According to r²SCAN, with faces that a learned potential relaxed and DFT didn't, Ge4 Hf5 (space group Pnma) has a formation energy of a 5 nm particle, from slabs that a learned potential relaxed and DFT didn't of -0.478 eV per atom. According to r²SCAN+rVV10, Sr(N3)2 (strontium azide) (space group P2_1/m) has a net magnetic moment of 0.0 μB per atom. According to r2SCAN, L12 Mn3Ge(111) has an adsorption energy of whole NH3 in r2SCAN of -0.72 eV. At the r2SCAN level, a neutral Ba vacancy (V_Ba) in Ba1 Pt3 Si1 (space group P4mm) (Ba-rich) shows a formation energy of 4.0 eV.